Sc6SbSe5 [C2/m] by r2SCAN+rVV10 -> magnetization M 0.00 μB per atom
LiP2Sn2 [R-3m, no. 166] by vdW-DF3-opt2 -> magnetization M 0.00 μB per atom
pyrochlore praseodymium stannate by r2SCAN (remark: 4f moments left out) -> magnetization M 0.00 μB per atom
Tl2V3O8 [P4bm] by r2SCAN+U (remark: the magnetic order is undecided) -> magnetization M 0.08 μB per atom
Fe2Mg2O24P5Ti2V [P1, no. 1] by r2SCAN+U -> magnetization M 0.00 μB per atom
InLuO3 [P63cm, no. 185] by r2SCANh -> magnetization M 0.00 μB per atom
CuLaZn [P-62m, no. 189] by r2SCAN -> magnetization M 0.00 μB per atom
ordered Na2Se0.5S0.5 [P4/mmm, no. 123] by HSE06+D3 -> magnetization M 0.00 μB per atom
ReTa [Pm-3m, no. 221] by r2SCAN -> magnetization M 0.00 μB per atom
GaSiO3 [P-31m] by PBEsol -> magnetization M 0.00 μB per atom
HfIn2S3 [P21/m, no. 11] by r2SCAN+rVV10 -> magnetization M 0.00 μB per atom
Mg9SrZn2 [I41/amd, no. 141] by r2SCAN -> magnetization M 0.00 μB per atom
LiMgPdSn [F-43m, no. 216] by r2SCAN -> magnetization M 0.00 μB per atom
CaHfSb2 [R-3m, no. 166] by PBEsol -> magnetization M 0.00 μB per atom
Bi10Se3 [R-3m, no. 166] by r2SCAN+rVV10 -> magnetization M 0.00 μB per atom
Al15As8Bi8Ru [C2, no. 5] by r2SCAN+rVV10 -> magnetization M 0.00 μB per atom